| Crystal | Space group | Theory | Computed band gap [eV] |
|---|---|---|---|
| KNa₅O₃ | No. 119 | r2SCAN meta-GGA | 2.41 |
| Pb₂Lu₂O₅ | No. 11 | HSE06 hybrid DFT | 2.33 |
| SbPO2F4 | P-1 | r2SCAN+D4 | 5.10 |
| K₂Mg(CO₃)₂ | No. 166 | HSE06 hybrid DFT | 6.18 |